Crystal, Symmetry, Theory, Result
Ir2NiO6, P42/mnm, r2SCAN+U, magnitude of ms(Ni) with SOC 1.61 μB; net spin magnetisation including spin-orbit coupling 1.89 μB per formula unit
Ba3Bi3Sc, P21/c, HSE, calculated band gap 1.48 eV
Au3V, P4/mmm, r²SCAN, volume 16.8 Å^3/atom
Ca4F12Rb3, Im-3, r²SCAN, calculated band gap in the semiconducting spin channel 7.79 eV
Ag2In3NiY3, P-62m, r²SCAN, 4d orbital population per Y atom (occupied states) 2.1; occupied Y 4d band center relative to the Fermi level -2.03 eV; 3d orbital population per Ni atom (occupied states) 8.9; occupied Ni 3d band center relative to the Fermi level -1.54 eV; 4d orbital population per Ag atom (occupied states) 9.7; occupied Ag 4d band center relative to the Fermi level -5.41 eV
La6AsP4, Cmcm, r2SCAN+rVV10, d ln M/d ln V 1.14; K 65.7 GPa
Nb2Ni2Au, P4/mbm, r²SCAN, main component Vzz of the EFG tensor at Nb -5.14 ×10²¹ V/m²; asymmetry parameter η of the Nb EFG tensor 0.52; magnitude of CQ(Nb) 39.8 MHz; position of the highest-frequency peak in the niobium NQR spectrum 6.48 MHz; main component Vzz of the EFG tensor at Ni 2.82 ×10²¹ V/m²; asymmetry parameter η of the Ni EFG tensor 0.13
AlFe2Ni, P4/mmm, r²SCAN, main component Vzz of the EFG tensor at Fe 4.66 ×10²¹ V/m²; asymmetry parameter η of the Fe EFG tensor 0.53; main component Vzz of the EFG tensor at Ni -1.99 ×10²¹ V/m²; asymmetry parameter η of the Ni EFG tensor 0.00; magnitude of CQ(Ni) 7.81 MHz; position of the highest-frequency peak in the nickel NQR spectrum 3.90 MHz